Simulation summary

Formula, Symmetry, Case, Functional, Volume [Å³ per atom]
rhombohedral Ta3Nb4Co6, R-3m, "(0001) biaxial strain, ε = +0.75%", MACE-MPA-0 (machine-learned potential), 14.5
SbBSe, R-3m, +1.5% biaxial strain in the (0001) plane, r2SCAN+rVV10, 19.5
monoclinic CaOF, C2/m, -, PBEsol+D3, 12.7
orthorhombic TaCo6Ti5, Cmmm, -, DFT (PBEsol), 12.9